DFT results

When an Y atom occupying a Nb lattice site (YNb) in tetragonal Nb₄N₃ (I4/mmm) (the lowest of the inequivalent sites) is calculated with optB86b-vdW on r2SCAN geometries (remark: not checked against measurements), the heat of solution of yttrium (references: bulk Y and bulk Nb) is -0.46 eV.
We ran PBEsol on r2SCAN geometries on K on Ti's site in Ti2CN (I41/amd) (an ordered alloy) (remark: not checked against measurements) and found that its heat of solution of potassium (references: bulk K and bulk Ti) is 9.05 eV.